{"formula": "amorphous Ga-Zn oxide (Ga:Zn = 1:1)", "case": "Ga atom (bonded to 4 O; 3.37 Å from the defect) at interstitial H (charge +1; as a hydroxyl; nearest metals Zn at 2.4 Å, Zn at 2.4 Å, Zn at 2.6 Å, Ga at 2.7 Å and Zn at 2.7 Å)", "xc": "HSE06 on r²SCAN geometries", "remark": "such values missed their lab check; a learned potential made the glass; includes a lasting rearrangement of the glass", "⁷¹Ga NMR quadrupolar coupling parameter C_Q [MHz]": -5.8}
{"formula": "a-In-Ga-O (cation ratio In:Ga = 1:5)", "case": "Ga atom (bonded to 4 O; 3.88 Å from the defect) at an O vacancy (charge +2; the missing O was bonded to 3 Ga; nearest metals Ga at 2.1 Å, Ga at 2.3 Å, Ga at 2.7 Å, Ga at 2.7 Å and Ga at 3.8 Å)", "xc": "HSE06 on r²SCAN geometries", "remark": "such values missed their lab check; a learned potential made the glass", "⁷¹Ga NMR quadrupolar coupling parameter C_Q [MHz]": 18.2}
{"formula": "a-In-Ga-O (cation ratio In:Ga = 1:2)", "case": "Ga atom (bonded to 6 O; 3.94 Å from the defect) at interstitial H (charge +1; as a hydroxyl; nearest metals Ga at 2.6 Å, Ga at 2.6 Å, Ga at 2.7 Å, Ga at 3.1 Å and In at 3.3 Å)", "xc": "HSE06 on r²SCAN geometries", "remark": "such values missed their lab check; a learned potential made the glass; includes a lasting rearrangement of the glass", "⁷¹Ga NMR quadrupolar coupling parameter C_Q [MHz]": 8.5}
{"formula": "amorphous In-Ga-Zn oxide (In:Ga:Zn = 2:1:1)", "case": "Ga atom (with a share of the trapped electrons; neighbours O at 1.91, 1.96 and 2.05 Å; nearest metal Zn at 2.49 Å; 1.65 Å from the defect) at an O vacancy holding one H (charge -1; as H on metal; the missing O was bonded to 1 Ga and 2 Zn; nearest metals Zn at 1.6 Å, Ga at 1.6 Å, Zn at 2.6 Å, Zn at 2.7 Å and Zn at 3.4 Å)", "xc": "LAK on r²SCAN geometries", "remark": "such values missed their lab check; a learned potential made the glass; it may ionize in a larger cell; metals trap two of the electrons, and in HSE06 such forms are almost never as stable as charge +1", "⁷¹Ga NMR quadrupolar coupling parameter C_Q [MHz]": -28.3, "quadrupolar asymmetry parameter ηQ": 0.82}